hafnium tantalum germanide (HfTaGe2) (space group P4/mmm, No. 123) by MACE-MPA-0 (machine-learned potential) → wavenumber of the lowest-lying optical phonon at the Brillouin zone centre (negative if imaginary) 30.92 cm⁻¹
LiMg5O3F5 (space group R3m) by SevenNet-0 (machine-learned potential) → wavenumber of the lowest-lying optical phonon at the Brillouin zone centre (negative if imaginary) 145.7 cm⁻¹
Al2CoCu (space group P4/mmm), +2.4% uniaxial strain along [110] by DFT-LDA → wavenumber of the lowest-lying optical phonon at the Brillouin zone centre (negative if imaginary) 158.8 cm⁻¹
RhRuAl2 intermetallic (space group P4/mmm, No. 123) by DFT (PBE) → wavenumber of the lowest-lying optical phonon at the Brillouin zone centre (negative if imaginary) 149.1 cm⁻¹